Relaxed structures from a DFT study of Sn on In's site next to interstitial H in InGaAs2 (P-4m2); In and Ga in alternate (001) planes (the real alloy is mostly random)

They can include metastable forms, forms that only their symmetry keeps from distorting, and reference structures, such as a clean host or a free molecule. Many lattices were held, and may come from another functional. Learned potentials proposed many of the starting structures, and made any amorphous part.

A supercell with the defect (32 As, 16 Ga, 1 H, 15 In and 1 Sn atoms), relaxed in r2SCAN:
65
Lattice="8.306 -8.306 0 8.306 8.306 0 0 0 11.8449" pbc="T T T"
In 8.306 -8.287 -0.001
In 8.308 -4.131 0.022
In 4.141 0.014 0.01
In 8.306 0.019 0.01
In 12.471 0.014 0.01
As 8.307 -6.218 1.605
As 4.141 -2.076 1.588
As 8.306 -2.053 1.609
As 12.471 -2.075 1.588
As 4.145 2.096 1.592
As 8.306 2.102 1.6
As 12.468 2.096 1.592
As 8.306 6.243 1.59
Ga 6.217 2.142 2.943
Ga 10.395 2.141 2.943
Ga 6.229 -6.228 2.968
Ga 2.071 -2.071 2.955
Ga 6.223 -2.083 2.963
Ga 10.389 -2.083 2.964
Ga 2.078 2.078 2.968
Ga 6.235 6.235 2.954
As 6.217 -4.162 4.328
As 10.395 -4.162 4.329
As 2.071 -0.003 4.324
As 6.124 0.05 4.272
As 10.488 0.05 4.272
As 14.542 -0.003 4.324
As 6.237 4.177 4.338
As 10.375 4.177 4.337
H 8.306 -1.946 4.685
Sn 8.306 -0.403 5.641
In 4.15 -4.139 5.928
In 8.306 -4.114 5.911
In 12.462 -4.138 5.928
In 8.306 4.079 5.947
In 8.306 8.3 5.93
In 4.113 0.031 5.961
In 12.5 0.032 5.961
As 8.305 1.866 7.372
As 8.306 -6.222 7.516
As 4.158 -2.067 7.531
As 12.456 -2.066 7.532
As 4.152 2.102 7.539
As 12.46 2.102 7.539
As 8.306 6.198 7.505
As 8.307 -2.13 7.647
Ga 6.277 2.032 8.828
Ga 10.334 2.032 8.827
Ga 6.241 -6.241 8.891
Ga 6.203 -2.078 8.948
Ga 10.411 -2.078 8.949
Ga 2.065 2.065 8.89
Ga 6.239 6.209 8.88
Ga 10.374 6.21 8.879
As 2.075 -0.017 10.244
As 14.537 -0.017 10.244
As 6.246 4.115 10.213
As 10.366 4.115 10.213
As 6.231 -4.171 10.266
As 10.383 -4.171 10.266
As 6.222 0.009 10.268
As 10.39 0.01 10.268
In 4.172 4.155 11.826
In 8.306 4.172 11.83
In 12.44 4.156 11.825

A supercell with the defect (32 As, 16 Ga, 1 H, 15 In and 1 Sn atoms), relaxed in HSE06:
65
Lattice="8.306 -8.306 0 8.306 8.306 0 0 0 11.8449" pbc="T T T"
In 8.306 -8.286 0.002
In 8.307 -4.129 0.023
In 4.141 0.013 0.011
In 8.306 0.02 0.012
In 12.472 0.013 0.01
As 8.306 -6.216 1.602
As 4.142 -2.076 1.586
As 8.306 -2.051 1.608
As 12.471 -2.076 1.586
As 4.145 2.097 1.587
As 8.306 2.104 1.598
As 12.467 2.097 1.587
As 8.306 6.243 1.588
Ga 6.216 2.143 2.944
Ga 10.396 2.142 2.943
Ga 6.228 -6.226 2.967
Ga 2.072 -2.072 2.956
Ga 6.226 -2.082 2.968
Ga 10.386 -2.082 2.967
Ga 2.079 2.079 2.968
Ga 6.234 6.234 2.956
As 6.217 -4.161 4.335
As 10.396 -4.161 4.334
As 2.071 -0.002 4.328
As 10.489 0.05 4.277
As 14.543 -0.002 4.328
As 6.124 0.05 4.277
As 6.236 4.177 4.344
As 10.376 4.176 4.344
H 8.307 -1.951 4.66
Sn 8.306 -0.412 5.632
In 4.151 -4.14 5.931
In 8.307 -4.123 5.91
In 12.462 -4.14 5.931
In 8.307 4.075 5.948
In 8.307 8.298 5.93
In 4.112 0.031 5.963
In 12.502 0.03 5.961
As 8.306 1.858 7.362
As 8.306 -6.225 7.513
As 4.157 -2.067 7.529
As 12.456 -2.066 7.529
As 4.153 2.102 7.538
As 12.459 2.1 7.537
As 8.306 6.197 7.501
As 8.306 -2.131 7.63
Ga 6.281 2.031 8.828
Ga 10.331 2.031 8.827
Ga 6.24 -6.24 8.891
Ga 6.204 -2.076 8.945
Ga 10.408 -2.076 8.945
Ga 2.066 2.066 8.891
Ga 6.239 6.211 8.881
Ga 10.373 6.211 8.881
As 14.539 -0.015 10.25
As 6.247 4.116 10.216
As 10.365 4.116 10.216
As 6.232 -4.168 10.27
As 10.381 -4.168 10.27
As 2.074 -0.015 10.25
As 6.223 0.009 10.274
As 10.389 0.009 10.274
In 4.173 4.157 11.824
In 8.306 4.172 11.83
In 12.439 4.157 11.823

A supercell with the defect (32 As, 16 Ga, 1 H, 15 In and 1 Sn atoms), relaxed in PBEsol:
65
Lattice="8.306 -8.306 0 8.306 8.306 0 0 0 11.8449" pbc="T T T"
In 8.306 -8.285 0
In 8.306 -4.126 0.025
In 4.14 0.017 0.015
In 8.306 0.023 0.014
In 12.473 0.018 0.016
As 8.306 -6.214 1.605
As 4.142 -2.074 1.591
As 12.471 -2.074 1.591
As 8.306 -2.048 1.614
As 4.145 2.104 1.59
As 8.306 2.108 1.601
As 12.467 2.105 1.59
As 8.306 6.244 1.59
Ga 6.215 2.144 2.943
Ga 10.397 2.144 2.943
Ga 6.228 -6.229 2.966
Ga 6.226 -2.085 2.967
Ga 10.386 -2.085 2.967
Ga 2.079 2.077 2.966
Ga 6.235 6.232 2.955
Ga 10.377 6.232 2.955
As 6.218 -4.164 4.331
As 10.396 -4.163 4.331
As 2.072 -0.003 4.323
As 6.117 0.049 4.267
As 10.496 0.049 4.267
As 14.54 -0.003 4.324
As 6.238 4.177 4.345
As 10.374 4.177 4.345
H 8.306 -1.961 4.646
Sn 8.306 -0.411 5.63
In 4.151 -4.134 5.932
In 8.307 -4.129 5.909
In 12.462 -4.134 5.932
In 8.306 8.301 5.925
In 4.111 0.036 5.963
In 12.5 0.035 5.964
In 8.306 4.072 5.955
As 8.306 1.849 7.363
As 8.306 -6.226 7.519
As 4.157 -2.061 7.534
As 12.456 -2.061 7.534
As 4.154 2.107 7.543
As 12.459 2.108 7.543
As 8.306 6.2 7.502
As 8.306 -2.14 7.636
Ga 6.282 2.028 8.827
Ga 10.33 2.028 8.828
Ga 6.205 -2.077 8.946
Ga 10.408 -2.077 8.947
Ga 2.067 2.062 8.893
Ga 14.546 2.062 8.893
Ga 6.241 6.209 8.88
Ga 10.372 6.209 8.879
As 2.076 -0.018 10.248
As 14.537 -0.018 10.248
As 6.247 4.114 10.211
As 10.366 4.114 10.211
As 6.234 -4.17 10.266
As 10.379 -4.17 10.266
As 6.223 0.009 10.273
As 10.39 0.009 10.274
In 4.172 4.16 11.82
In 8.307 4.173 11.829
In 12.441 4.161 11.82

A supercell with the defect (32 As, 16 Ga, 1 H, 15 In and 1 Sn atoms), relaxed in RPBE:
65
Lattice="8.306 -8.306 0 8.306 8.306 0 0 0 11.8449" pbc="T T T"
In 8.306 -8.28 0
In 8.306 -4.122 0.029
In 4.139 0.019 0.017
In 8.307 0.024 0.01
In 12.474 0.018 0.017
As 8.306 -6.213 1.607
As 4.142 -2.077 1.589
As 12.47 -2.077 1.589
As 8.306 -2.044 1.614
As 4.146 2.106 1.591
As 8.306 2.107 1.601
As 12.467 2.106 1.591
As 8.307 6.246 1.589
Ga 6.217 2.152 2.944
Ga 10.395 2.151 2.944
Ga 6.227 -6.229 2.968
Ga 2.072 -2.071 2.953
Ga 6.225 -2.081 2.97
Ga 10.387 -2.081 2.97
Ga 2.079 2.077 2.968
Ga 6.235 6.235 2.953
As 6.221 -4.164 4.331
As 10.391 -4.164 4.331
As 2.075 -0.004 4.324
As 14.538 -0.004 4.323
As 6.114 0.057 4.271
As 10.499 0.057 4.271
As 6.241 4.182 4.345
As 10.372 4.182 4.344
H 8.307 -1.967 4.644
Sn 8.306 -0.418 5.624
In 4.152 -4.136 5.927
In 8.306 -4.128 5.923
In 12.46 -4.135 5.927
In 8.306 8.297 5.924
In 4.111 0.036 5.972
In 12.502 0.035 5.972
In 8.306 4.067 5.959
As 8.306 1.833 7.349
As 8.306 -6.233 7.521
As 4.158 -2.066 7.534
As 12.455 -2.066 7.535
As 4.154 2.111 7.546
As 12.459 2.11 7.545
As 8.307 6.197 7.503
As 8.307 -2.13 7.643
Ga 6.289 2.025 8.818
Ga 10.324 2.025 8.818
Ga 2.066 2.061 8.895
Ga 14.546 2.061 8.894
Ga 6.241 6.206 8.879
Ga 10.373 6.206 8.88
Ga 6.202 -2.075 8.95
Ga 10.411 -2.075 8.951
As 2.076 -0.021 10.246
As 14.536 -0.021 10.246
As 6.251 4.107 10.204
As 10.361 4.106 10.204
As 6.235 -4.171 10.265
As 10.377 -4.171 10.265
As 6.22 0.013 10.271
As 10.393 0.013 10.271
In 4.175 4.16 11.815
In 8.306 4.175 11.829
In 12.437 4.16 11.815
